Computed values

We ran HSE06+D3 on Hf₂TiS₂Se₄ (No. 12) and found that its mean interlayer distance is 6.181 Å.